Simulation summary

1. Ca2RuH6 (Fm-3m), (111) surface, 16.4 Å film: r2SCAN+D3(BJ)-ATM conduction band minimum below the vacuum level 1.3 eV
2. monoclinic Ba2ZnNAs (P21/m), (010) slab, 6.2 Å slab: HISS conduction band minimum below the vacuum level 2.5 eV
3. monoclinic Ga3P2As (Cc), (010) slab, 11.7 Å slab: LDA conduction band minimum below the vacuum level 4.4 eV
4. monoclinic CdZnS2 (Cm), (010) slab, 7.9 Å slab: r²SCAN conduction band minimum below the vacuum level 3.8 eV
5. orthorhombic CsOsNO3 (Pnma), (010) slab, 10.9 Å slab: HISS+SOC conduction band minimum below the vacuum level 3.7 eV
6. tetragonal ZnO (I4/m), (100) slab, 8.2 Å slab: HSE conduction band minimum below the vacuum level 3.5 eV; vs experiment: ZnO (P63mc): electron affinity = 4.2 eV (approximate value)
7. hexagonal NiCl2 (P63mc), 2D slab, 1L: MS2 conduction band minimum below the vacuum level 4.7 eV
8. ScSe2, Zr incorporated on the Sc sublattice in a sheet, on 1 of 12 sublattice sites: SOGGA conduction band minimum below the vacuum level 5.0 eV
9. orthorhombic Ca2SnSe4 (Pbam), (010) slab, 5.8 Å slab: HSEsol conduction band minimum below the vacuum level 4.0 eV
10. tetragonal PaCl4 (I41/amd), (001) slab, 9.4 Å slab: HISS conduction band minimum below the vacuum level 3.6 eV
11. TiGeO4 (P21/c), (001) surface, 9.8 Å film: r²SCAN conduction band minimum below the vacuum level 4.7 eV
12. CrAlSe3 (P21/m), sheet, 1 layer: LDA conduction band minimum below the vacuum level 5.0 eV
13. BiF2Cl, (001) film, about 14 Å thick (on the ordered crystal's own axes), with H for the outermost F: r²SCAN conduction band minimum below the vacuum level 3.7 eV
14. orthorhombic GaAl4P2As3 (Imm2), (100) slab, 7.9 Å slab: GGA-PBEsol conduction band minimum below the vacuum level 4.3 eV
15. CdHg2Zn2S5 (R3m), (11-20) surface, 6.0 Å film: PBEsol+D3(BJ) conduction band minimum below the vacuum level 4.0 eV
16. trigonal EuCd2Sb2 (P-3m1), (0001) slab, 14.9 Å slab: HSE (remark: doubtful) conduction band minimum below the vacuum level 3.7 eV
17. LuVO4, slab cut parallel to the (001) plane, approximately 8 Å thick, indexed in the unit cell of the ordered structure: HLE16 conduction band minimum below the vacuum level 6.8 eV
18. Cd3Zn3S4Se2 (C2), (100) surface, 12.1 Å film: EV93 conduction band minimum below the vacuum level 3.4 eV
19. rhombohedral AsP (R-3m), 2D slab, 1L: r2SCAN+D3(BJ) (remark: doubtful) conduction band minimum below the vacuum level 3.7 eV
20. orthorhombic BaCa3Ge2 (Pmc21), (010) slab, 9.0 Å slab: r2SCAN+D3(BJ) conduction band minimum below the vacuum level 2.4 eV
21. CuAsSe2, slab cut parallel to the (100) plane, ~8 Å thick, indexed on the ordered crystal's axes, outermost As replaced by P: HISS conduction band minimum below the vacuum level 4.8 eV
22. Ca2MgSe3 (Immm), (100) surface, 8.1 Å film: HISS conduction band minimum below the vacuum level 2.8 eV
23. monoclinic In2B2PAs3 (Cm), (010) slab, 9.3 Å slab: SCAN+rVV10 conduction band minimum below the vacuum level 4.0 eV
24. ferrous pseudobrookite (FeTi2O5), (001) slab, 20.0 Å slab: HSE conduction band minimum below the vacuum level 3.0 eV